Computed values

[GGA-PBEsol] In6SnP4As2Sb (C2), middle pair (remark: doubtful: the reference from which the result counts may be unsound): pair interaction energy E_int (negative values indicate attraction) = 0.006 eV
[HSE06] CdZnSiO4 (P2/m): theoretical Eg = 3.17 eV
[PBEsol+SOC] (001)-oriented MnTiF6 surface (Fm-3m), t_film = 7.9 Å: ionisation energy = 6.83 eV
[r2SCAN+rVV10] Ti6Co2NiPd3 (Cmmm): DOS near EF (about ±0.4 eV) = 1.125 states/eV per atom
[r²SCAN] BaRh2Zn2 (I4/mmm), (100) surface, 6.7 Å film: mean NN distance = 2.611 Å, distance between the top and bottom atomic planes of the slab = 4.732 Å, minimum interatomic distance = 2.401 Å
[r²SCAN] (100)-oriented Ca2Ni2GaC surface (Immm), t_film = 8.0 Å: work function = 3.55 eV
[HSE06] K2CaCdSb2 (P-4m2), In dopant on a Cd site, 1 out of 4: theoretical maximum gap around the Fermi energy = 0.860 eV, theoretical energy gap between occupied and unoccupied states = 0.000 eV
[PET-MAD-S 1.6+D3(BJ) (machine-learned potential)] AuInTe2 (P21) (remark: without LO-TO splitting): highest phonon wavenumber at q = 0 (without LO–TO splitting) = 178 cm^-1
[PET-OMAD-S (machine-learned potential)] Pd4AuSn (C2/m): incompressibility = 171 GPa
[GGA-PBEsol] NaTl2CrCl6 (P-3m1), (10-10) surface, 11.9 Å film: CBM depth below vacuum = 4.06 eV
[WC] Pd4Au3In2 (C2/m) (remark: doubtful: it includes the strain energy of another functional's geometry): formation energy from the elements = -0.36 eV per atom
[GGA-PBEsol] (110)-oriented ZrSnO4 surface (C2/c), t_film = 9.2 Å: ionisation energy = 6.12 eV